DFT results

Q: What does DFT-PBEsol give for an ultrathin sheet of ordered Sn0.5Ge0.5S0.5Se0.5 (isotropic in-plane strain of +1%)?
A: The calculated minimum direct band gap is 1.288 eV.

Task: estimate the DFT-PBE result for SrVS3 in #194 (using the BaVS3 cell parameters).
Answer: DOS near EF (about ±0.2 eV) 0.718 states/eV per atom, spin polarization around the Fermi energy 80.41 % and largest local spin magnetic moment μ_spin 0.790 μB

Q: What does DFT-PBEsol give for ordered PbZr0.5Ti0.5O3 in #225?
A: The E_form is -2.45 eV per atom.

Q: What does DFT-PBEsol give for Lu3InN4 in #12 (46% unlike-species pairs, C2/m ordering) (remark: doubtful)?
A: The E_form is -1.38 eV per atom.

Task: estimate the PW91 result for YScGaN3 in #44.
Answer: hole eff. mass (directional harmonic avg.) 0.487 m_0

Task: estimate the HSE06@PBE result for NaPO3 in R3m.
Answer: calculated band gap 4.66 eV

Q: What does SevenNet-0 (machine-learned potential) give for Hf3WC4 in #166?
A: The elastic stiffness c44 is 156.6 GPa.

Q: What does PBE+U give for NaCoPbO4 in Cmcm?
A: The mean atomic volume is 14.0 Å^3/atom.

Q: What does DFT-PBEsol give for NbNiSi2 in #119 (using the NbNiAl2 cell parameters)?
A: The DOS near EF (about ±0.2 eV) is 0.579 states/eV per atom, the avg. Fermi velocity vF is 3.447 10⁵ m/s and the largest local spin magnetic moment μ_spin is 0.000 μB.

Q: What does HSE06@PBE give for ordered MgS0.875Se0.125 in #156 (+1% uniaxial strain parallel to [0001])?
A: The calculated band gap is 3.65 eV.

Task: estimate the MACE-MPA-0 (machine-learned potential) result for ScLuTi2O6 in P-3m1.
Answer: Hill-averaged shear modulus GH 58.01 GPa, aggregate Young's modulus Y (VRH) 156.9 GPa, elastic stiffness c11 269.7 GPa, elastic stiffness c12 179.4 GPa, elastic stiffness c13 120.0 GPa and elastic stiffness c33 238.2 GPa

Task: estimate the DFT-PBE result for Sr2PNbO6 in P4/mmm.
Answer: E_form -2.41 eV per atom

Q: What does MACE-MPA-0 (machine-learned potential) give for ordered PbS0.2Se0.8 in #139 (-2.25% biaxial strain in (110), no Poisson relaxation)?
A: The E(ε) − E(0) is 12.01 meV/atom and the mean in-plane stress (negative in compression) is -3.095 GPa.

Task: estimate the DFT-PBEsol result for FeB2 (iron diboride) in #62 (+2% equibiaxial strain in (010)).
Answer: calculated band gap 0.43 eV

Q: What does PET-OMat-S (machine-learned potential) give for InSnTe2 in #123?
A: The lowest zone-center optical phonon frequency (negative if imaginary) is 33.00 cm⁻¹.

Task: estimate the DFT-PBE result for cubic potassium metatantalate (-0.8% equibiaxial strain in (001)).
Answer: E(ε) − E(0) 2.314 meV/atom and mean in-plane stress (negative in compression) -3.888 GPa